formula; space group; system; functional; remark; highest optical phonon frequency at Γ [1/cm]
Mg2ZnN2; I4/mmm; +1% uniaxial strain along [100]; PBEsol; without LO-TO splitting; 724